1. monoclinic Hg2Zn2TeS3 [C2, monoclinic]: r²SCAN+rVV10 formation enthalpy -0.50 eV/atom
2. rhombohedral Na2CoGaO4 [R-3m, rhombohedral]: HSE volume per atom 9.7 Å³/atom
3. La2Pd2O5 [P42/m]: HSE calculated energy band gap 2.88 eV
4. Ti2SnO6 [P-31m]: r²SCAN+U+rVV10 density ρ 5.35 g/cm³, energy relative to competing phases 41 meV/atom
5. SrRuO4 [I41/a]: r²SCAN calculated direct gap Eg^dir 0.93 eV, calculated band gap including spin-orbit coupling 0.88 eV
6. cubic HfMn [Pm-3m, cubic]: r²SCAN (remark: the magnetic order is undecided) net spin moment 1.18 μB/atom
7. orthorhombic ScGeSe3 [Cmc2_1, orthorhombic]: HSE06+D3 density ρ 5.20 g/cm³, energy relative to competing phases 101 meV/atom
8. orthorhombic YMn2B6 [Immm, orthorhombic]: r²SCAN magnetisation μ_0M computed with the r²SCAN functional 0.00 T